Calculated properties

| formula | symmetry | system | theory | remark | conduction-band effective mass [m0] |
|---|---|---|---|---|---|
| GeSi2O6 | C2 | - | GLLB-SC | - | 0.58 |
| YInGa2N4 | P2/m | - | DFT-PBEsol | doubtful: the gap is so narrow that the bands may be inverted | 0.27 |
| HfSn2SiO8 | Pmmm | - | DFT-r2SCAN | - | 0.32 |
| LaIn2BO6 | R32 | on the lattice of LaGa2BO6 | DFT-PBE | - | 0.41 |
| Al6P5N | P31m | - | DFT-PBEsol | - | 0.38 |
| PbZn5S3Se3 | Cm | - | DFT (LDA) | - | 0.20 |
| Cs2Ge2Cl3Br3 | P-4m2 | - | PBEsol+D3 | - | 0.09 |
| Pb2SnTiO6 | P4mm | +2.4% uniaxial strain along [110], other dimensions held | DFT-PBE | - | 0.56 |
| La2ScInO6 | P21/c | +2.4% biaxial strain in the (001) plane | vdW-DF-C09 | - | 0.58 |
| TiSiC2 | P3m1 | - | DFT-PBE | doubtful | 0.92 |
| H2SO4 | P2_12_12_1 | - | rev-vdW-DF2 | - | 0.57 |
| Sb4S2TeSeI4 | Pm | +1.2% shear strain between [010] and [100] | PBE+D3(BJ) | - | 0.31 |
| Al2B3As5 | R3m | - | DFT-r2SCAN | - | 0.36 |
| ZnSiN2 | P3m1 | - | PBE+D3 | - | 0.22 |
| Sc3InAlN5 | R3m | - | DFT (LDA) | - | 0.46 |
| GeSi11 | Cm | - | GFN1-xTB (tight binding) | doubtful | 0.33 |